Task: estimate the DFT-r2SCAN result for Sn substituting for Sb (next to 2 Nb and 8 Ti) in Ti8Nb2CrSb5 (space group C2) (1 in 10).
Answer: substitution energy 0.6 eV

Q: What does r2SCAN+SOC give for Sn<sub>In</sub> in La<sub>2</sub>InBi<sub>5</sub> (space group Cmmm, no. 65) (on 1 of 4 sublattice sites) (remark: doubtful: it includes the strain energy of another functional's geometry)?
A: The substitution energy is 0.2 eV.

Q: What does DFT-HSE06 give for Ga substituting for Al in rhombohedral LaAlO3 (space group R-3c) (1 in 8) (remark: doubtful: it includes the strain energy of another functional's geometry)?
A: The substitution energy is 3.4 eV.

Task: estimate the DFT-r2SCAN result for Ta<sub>Ti</sub> in LN-type ZnTiO<sub>3</sub> (on 1 of 14 sublattice sites).
Answer: substitution energy 1.5 eV

Task: estimate the DFT-PBEsol result for As<sub>O</sub> in cubic perovskite BaMoO<sub>3</sub> (on 1 of 24 sublattice sites) (remark: doubtful: the cell's symmetry or starting geometry may have kept it from a lower structure).
Answer: substitution energy 7.1 eV

Task: estimate the DFT-PBEsol result for Ti<sub>Zr</sub> (site 3 of 3) in Zr<sub>5</sub>Ru (space group P4/mmm, no. 123) (on 1 of 20 sublattice sites).
Answer: substitution energy 0.2 eV

Task: estimate the PET-OMat-S (machine-learned potential) result for Ga<sub>Ge</sub> (next to 4 Cu and 4 V) in ZrVCu<sub>2</sub>Ge<sub>4</sub> (space group P4mm, no. 99) (on 1 of 16 sublattice sites).
Answer: substitution energy -0.2 eV

Task: estimate the DFT-PBEsol result for Sr<sub>Ta</sub> (site 1 of 2) in triclinic BiTaO<sub>4</sub> (on 1 of 4 sublattice sites).
Answer: substitution energy 6.0 eV

Q: What does WC give for La<sub>Y</sub> (8-fold site) in Y<sub>3</sub>Pd<sub>2</sub>Ga (space group P4/mmm, no. 123) (on 1 of 12 sublattice sites) (remark: doubtful: it includes the strain energy of another functional's geometry)?
A: The substitution energy is 0.5 eV.

Task: estimate the vdW-DF-C09 result for Ti<sub>Si</sub> in thortveitite-type Y<sub>2</sub>Si<sub>2</sub>O<sub>7</sub> (on 1 of 6 sublattice sites) (remark: doubtful: it includes the strain energy of another functional's geometry).
Answer: substitution energy -0.7 eV

Task: estimate the PET-OMat-S (machine-learned potential) result for B<sub>Pt</sub> in sudovikovite (PtSe<sub>2</sub>) (on 1 of 9 sublattice sites) (remark: doubtful: it includes the strain energy of another functional's geometry).
Answer: substitution energy 2.8 eV

Task: estimate the PET-OMat-S+D3(BJ) (machine-learned potential) result for Ir substituting for Ti in half-Heusler TiPtGe (space group F-43m) (1 in 8).
Answer: substitution energy 4.0 eV

Task: estimate the DFT-r2SCAN result for Hf<sub>La</sub> (site 1 of 2) in La<sub>6</sub>PtSe<sub>5</sub> (space group C2/m, no. 12) (on 1 of 18 sublattice sites).
Answer: substitution energy 2.7 eV

Task: estimate the optB88-vdW result for Se<sub>As</sub> (site 2 of 3) in InAl<sub>5</sub>N<sub>3</sub>As<sub>3</sub> (space group Cm, no. 8) (on 1 of 9 sublattice sites) (remark: doubtful: it includes the strain energy of another functional's geometry).
Answer: substitution energy -0.6 eV

Q: What does DFT-r2SCAN give for Fe<sub>Ni</sub> in Sc<sub>3</sub>NiZn<sub>2</sub> (space group C2/m, no. 12) (on 1 of 4 sublattice sites)?
A: The substitution energy is 1.2 eV.

Q: What does DFT-r2SCAN give for Mg substituting for Ag in Pt6AgIn (space group P4/mmm) (1 in 4)?
A: The substitution energy is -2.4 eV.